Calculated properties

rigid-ion Morse (force field) gives MgZn3O4 in Cmmm, No. 65 (-1.6% strain applied along the [100] axis) a strain energy of 2.137 meV per atom and a σ_uniaxial (tensile > 0) of -4.728 GPa. DFT-r2SCAN gives Ca2SSe in R-3m (+1.5% uniaxial strain along [0001]) a strain energy of 1.337 meV per atom and a σ_uniaxial (tensile > 0) of 1.241 GPa. DFT-PBEsol predicts that SrZrN2 in R-3m, No. 166 ((0001) in-plane biaxial strain of +1.2%) has a strain energy of 4.562 meV per atom and a mean in-plane stress (negative in compression) of 4.300 GPa. mBEEF predicts that Si7C in Pmm2, No. 25 (-2.4% strain applied along the [010] axis) has a strain energy of 7.075 meV per atom and a σ_uniaxial (tensile > 0) of -5.537 GPa.